DFT results

bare Ge(100) surface with buckled (asymmetric) dimers ordered p(2×2), reaction WF6 → WF5* + F* (dissociative adsorption), 1.28 nm² surface cell by r2SCAN+rVV10 -> d(W-Ge) of the new bond, product 2.60 Å, d(F-Ge) of the new bond, product 1.77 Å